Computed values

At the a learned potential, on slabs that it relaxed and DFT didn't level, Zn7In5N8 [P3m1] (face: (1 1 0)) shows a mean surface energy γ of the equilibrium morphology (slabs relaxed by ML force field, not by DFT) of 0.72 J m⁻², an area fraction of the dominant facet family in the Wulff shape (MLIP-relaxed slabs, no DFT relaxation) of 58 %, a flatness of the Wulff polyhedron based on surface slabs relaxed only with a machine-learned force field of 2.43, an elongation of the equilibrium crystal shape from slabs relaxed with a machine-learned potential rather than DFT of 1, a sphericity Ψ of the Wulff construction from slabs optimized with a machine-learned interatomic potential and not with DFT of 0.76 and a proportion of the equilibrium habit covered by {110} faces, based on MLP-relaxed slabs without DFT re-relaxation of 23 %. At the r2SCAN level, Zr4O [P63/mmc] shows an elastic shear modulus of 54 GPa and an E of 142 GPa. According to r2SCAN, the Ac₃GaO (100) surface [Pm-3m, No. 221] has a work function φ of 2.50 eV. At the r2SCAN level, CoNi₃Pt₂ [C2/m, No. 12] shows a crystal density of 13.79 g/cm3, a formation energy with respect to competing phases of 105 meV per atom, an atomization energy per atom of 5.02 eV/atom and a density of states at the Fermi energy of 0.87 per eV per atom. At the HSE06 level, Na₂₆Li₂Mg₂₄RhBi₂₅ [P4, No. 75] shows a calculated band gap of 0.00 eV. At the r2SCAN+rVV10 level, SrSc₂S₄ [Cmcm, No. 63] shows a bulk modulus B of 77 GPa. According to r2SCAN, Hf₅CuGe₃ [P6₃/mcm, No. 193] has a crystal density of 12.07 g/cm3, a formation energy with respect to competing phases of 69 meV per atom, an atomization energy per atom of 5.86 eV/atom and a density of states at the Fermi energy of 0.60 per eV per atom. At the r2SCAN+rVV10 level, tantalum diselenide [P-62c, No. 190] (remark: the magnetic order is undecided) shows a net magnetization of 0.24 Bohr magnetons per atom.